{"compound": "ordered AuBr₀.₅Cl₀.₅", "space_group": "Pmmn, orthorhombic", "method": "HSE06 hybrid DFT", "calculated E_gap [eV]": 3.05}
{"compound": "SrNaSbF₆", "space_group": "P3, trigonal", "method": "G0W0 with spin-orbit coupling", "calculated E_gap [eV]": 7.69}